Computed values

We ran DD-PBE0 on HSE06 geometries on Pd on the Ti site in tetragonal strontium titanate (No. 140) (charge -1, spin 1/2, about C1 symmetry, nucleus: Sr with 12 O at 2.56 to 2.90 Å, 3.39 Å from the atom with the most spin) (remark: some of the distortion may be the host's own; the isotropic part lacks core polarization) and found that its isotropic ⁸⁷Sr hyperfine coupling a is 0.51 MHz and its axial ⁸⁷Sr hyperfine coupling b (A∥ = a + 2b) is -0.04 MHz.